Calculated properties

## FeVO4 (space group Cmcm)
revTPSS results
remark: not the ground state
calculated band gap: 0.16 eV
experiment: FeVO4 (P-1): optical gap = 2.1 eV

## rhombohedral CdMgC2S6 (space group R-3), +1% biaxial strain in (0001), no Poisson relaxation
r2SCAN results
calculated band gap: 1.17 eV